Calculated properties

Formula & Space group & Case & Method & Remark & Magnetic moment [μB/atom] & expt. \\
\hline
Co$_2$B & I4/mcm & -1% uniaxial strain along [110] & PBEsol & - & 0.60 & unstrained Co2B (I4/mcm): saturation moment per atom = 0.507 μB (printed per 3d atom) \\
NpMn2Si2 & P4/mmm & - & PBEsol & - & 0.73 & - \\
Mn$_2$FeS$_4$ & C2/m & - & PBEsol & - & 0.27 & - \\
Fe4CoSn2 & R-3m & at 3 GPa & r²SCAN & - & 1.66 & - \\
Ni$_4$Pd$_3$Co & P4/mmm & - & r²SCAN & - & 0.76 & - \\
MnIrCoGe & F-43m & - & HSE12s & - & 1.40 & - \\
TbCs$_3$F$_6$ & Fm$\bar{3}$m & - & PBEsol & - & 0.60 & - \\
CrAs$_2$ & Pnnm & spins up-down-up-down & r²SCAN & - & 0.00 & - \\
InNi$_4$BaO$_7$ & F$\bar{4}$3m & spins up-up-down-down & r²SCAN & - & 0.00 & - \\
IrFeCaGe$_2$ & I$\bar{4}$m2 & +1.5% biaxial strain in the (100) plane & HSE06 & - & 0.65 & - \\
CuErO$_3$ & R$\bar{3}$c & - & WC & not the ground state & 0.59 & - \\
Ni$_2$PtCo$_2$Fe$_3$ & Fmmm & - & LDA & - & 1.57 & - \\
Pt$_5$FeCr$_6$ & Immm & - & r²SCAN & doubtful & 0.60 & - \\
Al$_4$Fe$_3$Mn$_2$ & P$\bar{3}$m1 & at 8 GPa & PBEsol+SOC & - & 0.66 & - \\
TbOF & Cmme & - & r²SCAN & doubtful: the cell isn't fully relaxed & 0.00 & - \\
L12 GaFe$_3$ & Pm$\bar{3}$m & spins 120° order & SOGGA & - & 0.00 & - \\
Ga$_2$Au$_4$FeMn & P4/mmm & on the lattice of MnFePt4Ga2 & HSE06 & - & 0.97 & - \\
FeCo3N & Pm-3m & - & HSE06 & - & 1.60 & - \\
C$_4$H$_{12}$Br$_4$FeAs & F$\bar{4}$3m & +3% shear strain between [001] and [110] & r2SCAN+D3(BJ) & - & 0.23 & - \\
Mn$_3$TaZr$_2$ & P4/mmm & - & PBEsol+SOC & - & 0.00 & - \\
RuKO$_3$ & P2$_1$/m & - & PBEsol & - & 0.16 & - \\
GaMn$_2$Nb & Fm$\bar{3}$m & spins alternating (111) planes & AM05 & - & 0.00 & - \\
Tl$_2$AgMnTe$_4$ & I$\bar{4}$2m & - & r²SCAN & - & 0.53 & - \\
Mn$_5$Li$_7$O$_{12}$ & P2/m & -3% biaxial strain in the (100) plane & OFR2 & - & 0.50 & - \\